DFT results

A Zn atom (bonded to 4 O; 3.28 Å from the defect) at interstitial H (charge +1; as a hydroxyl; nearest metals Ga at 2.3 Å, Ga at 2.6 Å, In at 2.8 Å, In at 3.1 Å and In at 3.1 Å) in amorphous InGaZnO₄ quenched at 3 K/ps was studied in HSE06 on r²SCAN geometries (remark: such values missed their lab check; a learned potential made the glass), where its C_Q (e²qQ/h) of ⁶⁷Zn equals 29.9 MHz.